DFT results

compound & symmetry & system & functional & remark & E$_{surf}$ [J/m2] \\
\hline
PtFeHf$_4$(101) surface & P4/mcc & 4.2 Å film & DFT-HSE06 & doubtful: it includes the strain energy of another functional's geometry & 1.9 \\
SnZn2Sb2 & I4cm & (100) surface, 4.2 Å film & DFT-PBEsol & - & 0.4 \\
CoLa$_2$Si(11-20) surface & R3m & 8.1 Å film & DFT-r2SCAN & - & 1.0 \\
PtTiBa(100) surface & P4/nmm & 11.3 Å film & DFT-HSE06 & doubtful: it includes the strain energy of another functional's geometry & 1.0 \\
ordered Cd$_{0.4}$Hg$_{0.6}$Te(100) surface & Imm2 & 4.6 Å film & BEEF-vdW & doubtful: it includes the strain energy of another functional's geometry & 0.1 \\
VNi2Al & P4/mmm & (110) surface, 9.3 Å film & SG4 & - & 2.3 \\
ZnCaBaP$_2$(100) surface & Cmc2$_1$ & 8.3 Å film & DFT-HSE06 & - & 0.9 \\
Mo$_3$RbSe$_3$(0001) surface & P6$_3$/m & 6.7 Å film & r²SCAN+D3(BJ)-ATM & - & 1.0 \\
ordered PbSe$_{0.5}$Te$_{0.5}$(110) surface & P4/nmm & 9.4 Å film & DFT-PBEsol & - & 0.2 \\
CoHfYAs$_2$(11-20) surface & P6$_3$mc & 8.0 Å film & PET-OMat-S+D3(BJ) (machine-learned potential) & - & 2.0 \\
Ni$_2$Pt(010) surface & C2/m & 7.3 Å film & DFT-PBEsol & - & 2.5 \\
GaRhRuTa(100) surface & I-4m2 & 10.3 Å film & PET-OMAD-S (machine-learned potential) & - & 2.3 \\
NpAs & Fm-3m & (001) surface, 14.3 Å film & DFT-PBEsol & - & 1.1 \\
trigonal TlScGeBr₆(112̄0) & P312, trigonal & 3.5 Å slab & DFT-HSE06 & - & 0.1 \\
FeRbS$_2$(001) surface & C2/c & 4.8 Å film & MACE-MPA-0 (machine-learned potential) & - & 0.5 \\
Y$_2$SbTe(110) surface & P4/mmm & 18.3 Å film & DFT-r2SCAN & - & 0.5 \\
Cd$_2$MgSe$_3$(11-20) surface & P-3m1 & 7.9 Å film & MS0 & - & 0.5 \\
Cu$_3$AgRu$_2$(010) surface & Amm2 & 7.5 Å film & HISS & doubtful: it includes the strain energy of another functional's geometry & 1.3 \\
MnP-type FeAs(001) surface & - & 5.9 Å film & DFT-r2SCAN & not the ground state; doubtful: it includes the strain energy of another functional's geometry & 0.9 \\
GaPt$_6$Ba$_2$As(11-20) surface & R-3m & 10.0 Å film & DFT-r2SCAN & - & 1.0 \\
ordered Hg$_{0.4}$Zn$_{0.6}$Se(100) surface & Imm2 & 6.2 Å film & DFT-HSE06 & - & 0.3 \\
Na$_2$KP(010) surface & Pmmn & 9.6 Å film & vdW-DF3-opt2 & doubtful: it includes the strain energy of another functional's geometry & 0.4 \\
Sn$_2$Au$_2$Ba(100) surface & P4/nmm & 7.1 Å film & DFT-PBEsol & - & 0.8 \\
SnTi$_2$N(11-20) surface & P6$_3$/mmc & 7.8 Å film & DFT-PBEsol & - & 1.7 \\
Ti$_4$MgO$_8$(001) surface & F-43m & 12.6 Å film & DFT (LDA) & doubtful: it includes the strain energy of another functional's geometry & 0.9 \\
BiPd$_4$Pt$_4$(100) surface & I4/mmm & 8.5 Å film & DFT-HSE06 & doubtful: it includes the strain energy of another functional's geometry & 1.5 \\
RhLaSb$_2$(100) surface & P4/nmm & 13.1 Å film & r²SCAN+D3(BJ) & - & 1.0 \\
ZnRh$_2$Mo(110) surface & P4/mmm & 5.9 Å film & DFT-HSE06 & doubtful: it includes the strain energy of another functional's geometry & 2.4 \\
Al$_4$NP$_3$(11-20) surface & R3m & 5.5 Å film & DFT-PBEsol & - & 0.8 \\
Ti3Ir & Fm-3m & (110) surface, 4.4 Å film & DFT-r2SCAN & - & 2.0 \\
IrNbTaTi(110) surface & F-43m & 8.9 Å film & SevenNet-0 (machine-learned potential) & - & 2.0 \\
YGe & Pnma & (100) surface, 11.8 Å film & DFT-HSE06 & doubtful: it includes the strain energy of another functional's geometry & 1.6 \\